rhombohedral magnesium diiodide (R-3m, no. 166), isolated sheet, 2 ML
functional: HSE06+D3
mean distance to the nearest neighbour: 2.915 Å
height between the outermost atoms: 10.34 Å
mean spacing of the layers: 7.027 Å

tetragonal PdCu2 intermetallic (I4/mmm, no. 139), (001) surface, slab thickness = 13.4 Å
functional: r2SCAN
mean distance to the nearest neighbour: 2.508 Å
distance between the film's outermost nuclei: 11.85 Å
shortest distance between two atoms: 2.451 Å

monoclinic TiTa2Nb2 intermetallic (C2/m, no. 12), (110) surface, slab thickness = 4.3 Å
functional: r2SCAN
mean distance to the nearest neighbour: 2.579 Å
distance between the film's outermost nuclei: 2.993 Å
shortest distance between two atoms: 2.559 Å

tetragonal Ti2Ta2NbRu5 intermetallic (P4/mmm, no. 123), (110) surface, slab thickness = 8.6 Å
functional: r2SCAN
mean distance to the nearest neighbour: 2.599 Å
distance between the film's outermost nuclei: 6.711 Å
shortest distance between two atoms: 2.505 Å

monoclinic ZrGa2Al3 intermetallic (C2/c, no. 15), (001) surface, slab thickness = 3.9 Å
functional: r2SCAN
mean distance to the nearest neighbour: 2.638 Å
distance between the film's outermost nuclei: 2.559 Å
shortest distance between two atoms: 2.557 Å

monoclinic Al4InAs3Sb2(010) slab (Cm, no. 8), slab thickness = 6.3 Å
functional: HSE06
mean distance to the nearest neighbour: 2.506 Å
distance between the film's outermost nuclei: 4.912 Å
shortest distance between two atoms: 2.419 Å

tetragonal Mn3Co intermetallic (I4/mmm, no. 139), (100) surface, slab thickness = 3.5 Å
functional: PBEsol
mean distance to the nearest neighbour: 2.375 Å
distance between the film's outermost nuclei: 4.337 Å
shortest distance between two atoms: 2.328 Å

monoclinic cobalt phosphosulphide(001) slab (P21/c, no. 14), slab thickness = 13.3 Å
functional: r2SCAN
mean distance to the nearest neighbour: 2.165 Å
distance between the film's outermost nuclei: 11.61 Å
shortest distance between two atoms: 2.118 Å

hexagonal Ta2NiAl3 intermetallic (P63/mmc, no. 194), (10-10) surface, slab thickness = 13.2 Å
functional: r2SCAN
mean distance to the nearest neighbour: 2.574 Å
distance between the film's outermost nuclei: 12.04 Å
shortest distance between two atoms: 2.433 Å

InBN2 (I-42d), (110) surface, 7.9 Å film
functional: HSE06
mean distance to the nearest neighbour: 1.686 Å
distance between the film's outermost nuclei: 6.937 Å
shortest distance between two atoms: 1.456 Å

orthorhombic ZrCuGe (zirconium copper germanide) (Pnma, no. 62), (001) surface, slab thickness = 11.0 Å
functional: r2SCAN
mean distance to the nearest neighbour: 2.566 Å
distance between the film's outermost nuclei: 9.972 Å
shortest distance between two atoms: 2.433 Å

tetragonal Zr3Ag5 intermetallic (P4/mmm, no. 123), (110) surface, slab thickness = 11.8 Å
functional: r2SCAN
mean distance to the nearest neighbour: 2.875 Å
distance between the film's outermost nuclei: 9.582 Å
shortest distance between two atoms: 2.823 Å

trigonal La3Bi2Se (lanthanum bismuth selenide) (P-3m1, no. 164), (10-10) surface, slab thickness = 3.9 Å
functional: PBEsol
mean distance to the nearest neighbour: 2.984 Å
distance between the film's outermost nuclei: 2.202 Å
shortest distance between two atoms: 2.898 Å

rhombohedral LaPdCuGa intermetallic (R3m, no. 160), (11-20) surface, slab thickness = 4.3 Å
functional: r2SCAN
mean distance to the nearest neighbour: 2.615 Å
distance between the film's outermost nuclei: 2.177 Å
shortest distance between two atoms: 2.478 Å

orthorhombic ordered Mg0.5Zn0.5Se(110) slab (Pna21, no. 33), slab thickness = 10.7 Å
functional: HSE06
mean distance to the nearest neighbour: 2.459 Å
distance between the film's outermost nuclei: 10.71 Å
shortest distance between two atoms: 2.345 Å

CsBeF3 (P212121), (100) surface, 7.2 Å film
functional: PBEsol
mean distance to the nearest neighbour: 1.796 Å
distance between the film's outermost nuclei: 5.045 Å
shortest distance between two atoms: 1.475 Å

orthorhombic SnSi3CGe3(010) slab (Amm2, no. 38), slab thickness = 20.6 Å
functional: PBEsol
mean distance to the nearest neighbour: 2.225 Å
distance between the film's outermost nuclei: 21.01 Å
shortest distance between two atoms: 1.906 Å

monoclinic LuInI6 (lutetium indium iodide) (C2, no. 5), isolated sheet, 2 ML
functional: HSE06+D3
mean distance to the nearest neighbour: 2.937 Å
height between the outermost atoms: 10.65 Å
mean spacing of the layers: 7.215 Å

tetragonal LaNbMnGe2 (lanthanum niobium manganese germanide) (I-4m2, no. 119), (100) surface, slab thickness = 8.1 Å
functional: PBEsol
mean distance to the nearest neighbour: 2.634 Å
distance between the film's outermost nuclei: 6.337 Å
shortest distance between two atoms: 2.468 Å

rhombohedral Ti4Ru intermetallic (R-3m, no. 166), (10-10) surface, slab thickness = 7.7 Å
functional: r2SCAN
mean distance to the nearest neighbour: 2.529 Å
distance between the film's outermost nuclei: 6.639 Å
shortest distance between two atoms: 2.335 Å

orthorhombic VNiSi (vanadium nickel silicide) (Pnma, no. 62), (010) surface, slab thickness = 3.5 Å
functional: PBEsol
mean distance to the nearest neighbour: 2.302 Å
distance between the film's outermost nuclei: 2.139 Å
shortest distance between two atoms: 2.287 Å

rhombohedral Zn3Hg2Se4Te(010) slab (R3m, no. 160), slab thickness = 6.3 Å
functional: HSE06
mean distance to the nearest neighbour: 2.499 Å
distance between the film's outermost nuclei: 4.763 Å
shortest distance between two atoms: 2.400 Å

monoclinic Au5In intermetallic (P2/m, no. 10), (110) surface, slab thickness = 11.4 Å
functional: r2SCAN
remark: doubtful: the cells may differ in a second way, such as a distortion that only some of them made, so their differences needn't come from the stated change
mean distance to the nearest neighbour: 2.806 Å
distance between the film's outermost nuclei: 9.858 Å
shortest distance between two atoms: 2.752 Å

tetragonal UCuC2 (uranium copper carbide) (P4/nmm, no. 129), (100) surface, slab thickness = 3.5 Å
functional: PBEsol
mean distance to the nearest neighbour: 1.778 Å
distance between the film's outermost nuclei: 1.730 Å
shortest distance between two atoms: 1.433 Å

PdIn2 (Fm-3m), (111) surface, 14.7 Å film
functional: r2SCAN
mean distance to the nearest neighbour: 2.757 Å
distance between the film's outermost nuclei: 12.86 Å
shortest distance between two atoms: 2.744 Å

hexagonal Pd2Bi intermetallic (P-62m, no. 189), (10-10) surface, slab thickness = 13.3 Å
functional: r2SCAN
mean distance to the nearest neighbour: 2.739 Å
distance between the film's outermost nuclei: 11.45 Å
shortest distance between two atoms: 2.674 Å

triclinic V3W3Mo intermetallic (P-1, no. 2), (010) surface, slab thickness = 12.6 Å
functional: r2SCAN
mean distance to the nearest neighbour: 2.554 Å
distance between the film's outermost nuclei: 11.76 Å
shortest distance between two atoms: 2.416 Å

rhombohedral ordered InP0.25Sb0.75(11-20) slab (R3m, no. 160), slab thickness = 6.7 Å
functional: r2SCAN
mean distance to the nearest neighbour: 2.723 Å
distance between the film's outermost nuclei: 5.246 Å
shortest distance between two atoms: 2.518 Å

Fe6Ga (R-3m), (0001) surface, 11.4 Å film
functional: r2SCAN
mean distance to the nearest neighbour: 2.439 Å
distance between the film's outermost nuclei: 10.73 Å
shortest distance between two atoms: 2.409 Å

rhombohedral Ni3Fe intermetallic (R-3m, no. 166), (11-20) surface, slab thickness = 3.7 Å
functional: PBEsol
mean distance to the nearest neighbour: 2.333 Å
distance between the film's outermost nuclei: 2.356 Å
shortest distance between two atoms: 2.274 Å

C40 chromium disilicide(0001) slab, slab thickness = 6.3 Å
functional: r2SCAN
mean distance to the nearest neighbour: 2.401 Å
distance between the film's outermost nuclei: 4.293 Å
shortest distance between two atoms: 2.331 Å

rhombohedral SrBaNCl(11-20) slab (R3m, no. 160), slab thickness = 15.7 Å
functional: HSE06
mean distance to the nearest neighbour: 2.633 Å
distance between the film's outermost nuclei: 14.41 Å
shortest distance between two atoms: 2.386 Å